Formula	Symmetry	Functional	net spin moment [μB/atom]
rhombohedral HgGa4P4Se	No. 160	r2SCAN	0.0
hexagonal LiIrMo3O8	No. 186	r2SCAN+U	0.0
tetragonal Mg3VS4	No. 139	r2SCAN+rVV10	0.0
orthorhombic Cs4Ta2S11	No. 29	r2SCAN+rVV10	0.0